Relaxed structures from a DFT study of the reaction Ru(CO)2* → Ru(CO)* + CO* on Ru/Si-terminated CsCl-type RuSi(110) precovered with 8.2 SiCl per nm²

They can include metastable forms and reference structures, such as a clean host or a free molecule. Learned potentials proposed many of the starting structures, and made any amorphous part.

A slab (Cl8Ru32Si40), relaxed in rev-vdW-DF2 with the first 32 atoms held:
80
Lattice="10.1525 0 0 -3.3842 9.5719 0 0 0 25" pbc="T T F"
Ru 0.846 1.196 6
Si 3.384 1.196 6
Ru 5.922 1.196 6
Si 8.46 1.196 6
Si 0 3.59 6
Ru 2.538 3.59 6
Si 5.076 3.59 6
Ru 7.614 3.59 6
Ru -0.846 5.982 6
Si 1.692 5.982 6
Ru 4.23 5.982 6
Si 6.768 5.982 6
Si -1.692 8.375 6
Ru 0.846 8.375 6
Si 3.384 8.375 6
Ru 5.922 8.375 6
Si 0 0 8.072
Ru 2.538 0 8.072
Si 5.076 0 8.072
Ru 7.614 0 8.072
Ru -0.846 2.393 8.072
Si 1.692 2.393 8.072
Ru 4.23 2.393 8.072
Si 6.768 2.393 8.072
Si -1.692 4.786 8.072
Ru 0.846 4.786 8.072
Si 3.384 4.786 8.072
Ru 5.922 4.786 8.072
Ru -2.538 7.179 8.072
Si 0 7.179 8.072
Ru 2.538 7.179 8.072
Si 5.076 7.179 8.072
Ru 5.93 8.411 10.048
Ru 5.884 1.216 10.133
Ru 2.547 3.554 10.111
Ru -0.886 5.974 10.119
Ru 4.252 5.975 10.055
Si 3.394 8.335 10.117
Ru 0.852 8.363 10.109
Ru 0.85 1.22 10.207
Si 3.402 1.182 10.161
Si 8.442 1.189 10.168
Si 0.006 3.599 10.177
Si 5.137 3.603 10.159
Si 1.672 6.016 10.155
Si 6.731 6.035 10.218
Si -1.688 8.358 10.163
Ru 7.673 3.524 10.301
Si 3.42 4.806 11.933
Si 6.693 9.527 12.048
Ru 4.204 9.544 12.113
Si 1.659 2.495 12.228
Ru 0.887 4.853 12.156
Si -1.559 4.983 12.209
Ru 2.564 7.137 12.172
Ru -2.566 7.293 12.199
Si 6.643 2.205 12.31
Ru 4.205 2.415 12.282
Ru 5.882 4.797 12.28
Si -0.01 7.183 12.282
Ru -0.697 9.52 12.261
Si 1.737 9.516 12.288
Ru -0.732 2.216 12.666
Si 4.876 6.928 13.021
Si 7.67 3.724 13.887
Si 2.306 5.537 14.05
Si 4.35 4.123 14.114
Si 3.082 1.468 14.162
Si 8.324 0.589 14.253
Si -1.977 8.764 14.259
Si 0.778 1.606 14.632
Si 5.874 8.041 14.804
Cl 8.109 4.514 15.733
Cl -1.024 7.725 15.793
Cl 3.997 0.869 15.917
Cl 7.253 1.204 15.915
Cl 1.878 6.037 16.01
Cl 4.872 4.023 16.111
Cl 0.436 2.284 16.567
Cl 5.78 7.485 16.794
